clean Co(0001) surface, surface Co atom (bonded to 9 Co, and to C of the adsorbate; 0.1 Å above the adsorbate-free surface's top heavy atom; one of 3 alike) beside reacted AlHMe2 (split into CH3Al (on Co), H (on Co) and CH3 (on Co)), adsorbed at an areal density of 1.19/nm² by PBEsol ΔSCF on r2SCAN+rVV10 geometries (remark: its lab check passed, but had no case like this; its calibration, in a metal, may not carry over; other products may be lower; about the mean of a spin-split line) → Co 2p3/2 BE (vs. E_F, one-point calibration to experiment) 778.23 eV
pristine CoSi2(111) terminated by a complete Si–Co–Si triple layer, surface Co atom (bonded to 7 Si, and to Ti of the adsorbate; 0.5 Å below the adsorbate-free surface's top heavy atom) beside intact adsorbed TiBr4, adsorbed at an areal density of 0.91/nm² by RPBE ΔSCF on r2SCAN+rVV10 geometries (remark: its lab check passed, but had no case like this; partly dissociated, with a bond stretched by over 18%; its calibration, in a metal, may not carry over; at best metastable, as a reacted form is lower) → Co 2p3/2 BE (vs. E_F, one-point calibration to experiment) 778.87 eV